| compound | space group | theory | volume [Å³ per atom] |
|---|---|---|---|
| CsTaO3 | P4/nmm | DFT (r2SCAN) | 19 |
| hexagonal LuHSe | P63/mmc | DFT (r2SCAN) | 16 |
| triclinic Sn2Hg5F12 | P-1 | r2SCAN+rVV10 | 17 |
| monoclinic TlIBrF | P21/m | rev-vdW-DF2 | 31 |
| hexagonal Ir3ZrB2 | P6/mmm | DFT (r2SCAN) | 13 |
| cubic PtZrMg | F-43m | DFT (PBEsol) | 21 |
| cubic Pt2LuLi | Fm-3m | DFT (r2SCAN) | 17 |
| orthorhombic CrRb3N3 | Cmcm | DFT (r2SCAN) | 21 |
| tetragonal Ti4Pb3SrO12 | I4mm | hybrid DFT (HSE06) | 13 |
| Na2HfF6 | P42/mnm | DFT (r2SCAN) | 14 |
| hexagonal lead hydroxide bromide | P63mc | DFT (r2SCAN) | 20 |
| SrLaNbO4 | I4mm | r2SCAN+rVV10 | 15 |
| trigonal Al2CdTe4 | P-3m1 | rev-vdW-DF2 | 32 |
| orthorhombic CsPSe3 | Pbcm | r2SCAN+rVV10 | 33 |
| cubic Al2HgO4 | Fd-3m | r2SCAN+rVV10 | 11 |
| tetragonal CuLi2Si2 | I41/amd | DFT (PBEsol) | 14 |
| Ba2NiH6 | C2/m | r2SCAN+rVV10 | 14 |
| cubic Lu3SiC | Pm-3m | DFT (r2SCAN) | 20 |
| orthorhombic GeOS | Cmc21 | r2SCAN+rVV10 | 19 |
| monoclinic SrNF | C2/m | r2SCAN+rVV10 | 15 |
| trigonal AgLu2NaO4 | P-3m1 | DFT (r2SCAN) | 14 |
| HoAgSb2 | P4/nmm | DFT (PBEsol) | 23 |
| orthorhombic Ti3K2O7 | Aem2 | r2SCAN+rVV10 | 21 |
| orthorhombic Cu2CaNaO4 | Amm2 | r2SCAN+rVV10 | 12 |
| tetragonal K2Cs6O | I4/mmm | r2SCAN+rVV10 | 83 |
| hexagonal MoWS4 | P-6m2 | r2SCAN+D4 | 20 |
| orthorhombic BeNb2N | Cmcm | DFT (r2SCAN) | 12 |
| Heusler GaTaRu2 | - | DFT (PBEsol) | 14 |
| monoclinic Ti3ZrC2F4 | Pm | r2SCAN+rVV10 | 12 |
| tetragonal AlCu2BS4 | I-42m | DFT (r2SCAN) | 16 |
| tetragonal BeThGe | I41md | DFT (PBEsol) | 19 |
| rhombohedral Sn2Mg5Sc2C | R-3m | DFT (PBEsol) | 21 |